DFT results

[ωB97M-V//ωB97X-D3(BJ)] gaseous CF3CHCF3 (remark: not checked against measurements): adiabatic electron affinity = 2.64 eV
[r2SCAN-D4//ωB97X-D3(BJ)] gas-phase dissociative electron attachment e⁻ + NbCl4(NHMe) → NbCl3(NHMe)⁻ + Cl (remark: not checked against measurements): thermochemical threshold energy at 0 K = 1.69 eV